| crystal | case | theory | remark | contribution of the assigned motion to the band [%] |
|---|---|---|---|---|
| low-cristobalite SiO$_2$(101) (single-silanol coverage: 4.9 nm⁻²) | band of the Zn-C stretch of CH2 bonded to C and Zn (mixed with the bend of OH bonded to Hf and Si; one mode per cell) at the reacting site after the step Hf-O-H* + ZnEt2 → Hf-O-ZnEt* + C2H6 (earlier: HfCl4 binds at O-H and loses Cl as HCl, then H2O replaces the grafted group's Cl with OH, releasing HCl (three times)), cell area 1.6 nm² | r2SCAN+rVV10 | the product may have lower forms; less sure, as it couples to atoms that were held | 32 |